Computed values

Y2SbH3 (C2/m, monoclinic) by r2SCAN meta-GGA -> electron mass 6° off the ab-plane normal 0.33 m₀, effective electron mass at 6° to the a direction 0.54 m₀, electron m* (∥ b) 0.89 m₀
RbCrTe2 (P-3m1, trigonal) by r²SCAN+rVV10 -> effective mass of conduction electrons within the a–b plane 0.64 m₀